CaZn<sub>2</sub>Al<sub>2</sub> [P4/nmm] by r²SCAN → unscreened Drude plasma energy 6.16 eV, smallest principal value of unscreened ħω_p 6.06 eV, lowest plasmon energy 13.03 eV, solar absorptance of an opaque sample 37 %, T<sub>vis</sub> of a 10 nm film 20 %, width of the energy range where the principal components of Re ε differ in sign 0.00 eV
V<sub>2</sub>RuRh<sub>3</sub> [P2/m] by r²SCAN → maximum sphere-projected spin moment 0.73 μ_B
iron platinum [Cm] by HSE → calculated VBM–CBM gap 0.0 eV; vs experiment: FePt (P4/mmm): band gap 0 eV (metallic, no gap)
Cu<sub>7</sub>Au<sub>3</sub>Ga<sub>4</sub> [C2/m] by r²SCAN → real relative permittivity (n² − k²) at 633 nm -10, imaginary part of the relative permittivity at 633 nm 15
Rb<sub>2</sub>VS<sub>3</sub> [Cmcm] by r2SCAN+rVV10 → average QTAIM atomic volume of Rb 27.7 Å^3, average QTAIM atomic volume of V 9.8 Å^3, average QTAIM atomic volume of S 32.7 Å^3
Ti2Nb3Si4 [P21/c] by r²SCAN → real relative permittivity (n² − k²) at 633 nm 1.8, imaginary part of the relative permittivity at 633 nm 20
Na2CuNbS4 [P-42m] by r2SCAN+rVV10 → formation energy per atom -1.0 eV/atom
Ba<sub>3</sub>Zn<sub>8</sub>Ga<sub>3</sub> [C2/m] by r²SCAN → number of electrons in occupied 5p states per Ba atom 6.0, E<sub>F</sub>-referenced center of mass of the occupied Ba 5p partial DOS -13.86 eV, number of electrons in occupied 3d states per Zn atom 10, E<sub>F</sub>-referenced center of mass of the occupied Zn 3d partial DOS -7.54 eV, number of electrons in occupied 4s states per Ga atom 1.6, E<sub>F</sub>-referenced center of mass of the occupied Ga 4s partial DOS -5.83 eV